Computed values

Crystal, Symmetry, System, Functional, Remark, Result, observed
WTe₂ (tungsten(IV) telluride), Pmn2₁, "nanosheet, layer count 2", PBE+D3(BJ), -, mean nearest-neighbor separation 2.742 Å; vertical distance between the top and bottom atoms 10.99 Å; average spacing between adjacent layers 6.823 Å, -
Ga, Cmce, "Sn substituting for Ga, 1 in 32", PBEsol, -, substitutional energy 0.17 eV, -
MgCdZn2Sn2O8, Pm, -, HSEsol, doubtful: it includes the strain energy of another functional's geometry, mixing enthalpy with respect to Pmc21 CdZnSnO₄ and Pmc21 MgZnSnO₄ 3.678 meV/atom, -
CoPt₂Ni₃ intermetallic, C2/m, "(100) slab, 19.2 Å thick layer", EAM (force field), -, γ_surf 2.49 J/m^2, -
Pt₂SSe₃, Pm, "nanosheet, thickness 1 layer", LDA, doubtful, E_vac − E_CBM 4.81 eV, -
MgZnO₂ (magnesium zinc oxide), C2, -, r2SCAN, -, calculated largest energy gap near the Fermi level 2.458 eV; calculated occupied-unoccupied gap 2.458 eV, "Mg0.5Zn0.5O (alloy): band gap 4.5 eV (film, metastable solid solution)"
Ba2NbZrO6, P4/mmm, "Ag substituting for Ba, 1 in 8", PBEsol, -, substitutional energy 4.95 eV, -
NbAs₂ (niobium diarsenide), C2/m, "neutral point defect V_Nb, 36-atom simulation cell", PBE, -, calculated occupied-unoccupied gap 0.000 eV, -
LiTiO₂ (lithium titanium oxide), P4/mmm, -, PBE, -, volume per atom 8.8 Å3/atom, -
ScInAl₂N₄ (scandium indium aluminum nitride), Pm, -, PBE, -, volume per atom 12.7 Å3/atom, -
Zr₃Ge₃N₈, R3, "neutral point defect V_Ge, 28-atom simulation cell", PBE, -, net spin magnetisation per cell 2 μ_B; maximum local spin moment 0.179 μ_B, -
CdHgSeTe, P3m1, -, PBE, -, wavenumber of the lowest-lying optical phonon at the Brillouin zone centre (negative if imaginary) 24.61 1/cm, -
Fe₂CoCu intermetallic, Pmmm, -, PBE, -, net magnetization 1.68 μ_B/atom, -
SnGe (tin germanide), P6₃mc, -, PBEsol, -, volume per atom 28.5 Å3/atom, -
Cs2Pt3Se4, Fmmm, -, r2SCAN, -, calculated energy gap 1.51 eV, -
r-boron nitride, -, "nanosheet, thickness 1 layer", r²SCAN+rVV10, -, cleaving energy 0.36 J/m^2, -
NiAsP(010) slab, Pca2₁, 11.1 Å thick layer, PBEsol, doubtful, density of states within about 0.2 eV of the Fermi energy 0.141 states/eV per atom, -
Ta₂V intermetallic, Fmmm, "(001) slab, 19.9 Å thick layer", PBEsol, -, calculated energy gap 0.00 eV, -
Mg₃SSe₂, P3̄m1, -, PBEsol, -, volume per atom 19.2 Å3/atom, -
Mg₂SSe, R3̄m, -, PBE, doubtful: it includes the strain energy of another functional's geometry, ΔE_f -1.32 eV per atom, -
TaNb₃P₄ (tantalum niobium phosphide), C2, -, r²SCAN+rVV10, -, calculated energy gap 0.00 eV, -
FeNbO₂Se₂, P2/m, -, LDA, -, density of states within about 0.2 eV of the Fermi energy 0.632 states/eV per atom; spin polarization ratio near the Fermi energy -42.74 %; maximum local spin moment 2.896 μ_B, -
Cd₂AsP₃, C2, "point defect Ga_Cd, 1 out of 8", r2SCAN, -, substitutional energy 0.70 eV, -
MnO2, -, "(100) film, about 9 Å thick", LDA, not the ground state, calculated energy gap 0.00 eV, -
Si3C, P3m1, "neutral H interstitial, 36-atom cell, Si-rich", PBEsol, -, E_form 0.26 eV, -
NbMoSe2Te2, P-6m2, "neutral Mo vacancy, 24-atom cell", rev-vdW-DF2, -, density of states within about 0.4 eV of the Fermi energy 0.672 states/eV per atom, -
Bi₄Se₅S, Pm, -, r²SCAN+D4, -, mixing enthalpy with respect to R3̄m Bi₂Se₃ and R3̄m Bi₂S₃ 5.459 meV/atom, -
In6P2As2BiSb, C2, -, mBJ, -, calculated energy gap 0.16 eV, -
theta-aluminum(III) oxide(001) slab, -, 10.9 Å thick layer, PBEsol, -, γ_surf 1.66 J/m^2, Al2O3 (phase not stated): mean surface energy 0.905 J/m² (polycrystal)
Nb₂CP, P6₃/mmc, "neutral point defect V_Nb, 32-atom supercell, referenced to the pure elements", SCAN, doubtful: it includes the strain energy of another functional's geometry, E_form 3.43 eV, -
Rb2TeBr5Cl, I4mm, -, LDA, -, ΔE_f -1.36 eV per atom, -
Sc₂Te₃ (scandium sesquitelluride), R3̄m, "nanosheet, thickness 1 layer", vdW-DF-cx, -, hole effective mass (harmonic mean over directions) 0.160 m₀, -